Simulation summary

crystal  symmetry  system  method  remark  specific surface energy [J m⁻²]
LuCuO2  R-3m  (11-20) surface, 3.4 Å film  AM05  doubtful: it includes the strain energy of another functional's geometry  0.89
BaGa$_4$  No. 139  (100) facet, d$_{slab}$ = 11.3 Å  PET-MAD-S 1.6 (machine-learned potential)  -  0.77
IS$_2$SbSr  No. 11  (010) facet, d$_{slab}$ = 13.1 Å  HISS  doubtful: it includes the strain energy of another functional's geometry  0.23
CoMn$_4$Ti$_5$  No. 123  (110) facet, d$_{slab}$ = 8.3 Å  SevenNet-l3i5 (machine-learned potential)  -  1.90
Co$_2$InNi$_2$Sb  No. 187  (11$\bar{2}$0) facet, d$_{slab}$ = 8.5 Å  GGA-PBEsol  not the ground state  1.33
CoCrMn$_2$  No. 123  (110) facet, d$_{slab}$ = 8.1 Å  MACE-MPA-0 (machine-learned potential)  -  2.16
In$_2$SeSn  No. 122  (110) facet, d$_{slab}$ = 9.0 Å  LDA  doubtful: it includes the strain energy of another functional's geometry  0.46
TaNb2Mo3  P4/mmm  (101) surface, 12.1 Å film  r²SCAN  -  3.18
Bi$_2$SSe$_2$  No. 62  (010) facet, d$_{slab}$ = 8.1 Å  HSE  -  0.23
Al$_5$MnPd$_4$  No. 123  (110) facet, d$_{slab}$ = 8.5 Å  GGA-PBEsol  -  1.48
AuCuPt$_2$  No. 166  (11$\bar{2}$0) facet, d$_{slab}$ = 12.4 Å  r²SCAN  -  1.85
HCoO2  R-3m  (10-10) surface, 8.2 Å film  r²SCAN+rVV10  -  3.03
Y5NiAu4  P4/mmm  (110) surface, 5.0 Å film  r²SCAN  -  1.05
La$_2$OSe$_2$  No. 36  (100) facet, d$_{slab}$ = 8.3 Å  r²SCAN+rVV10  -  1.02
SrTe$_3$  No. 113  (100) facet, d$_{slab}$ = 11.6 Å  GGA-PBEsol  -  0.23
FeZr$_3$  No. 123  (110) facet, d$_{slab}$ = 4.5 Å  LDA  doubtful: it includes the strain energy of another functional's geometry  1.70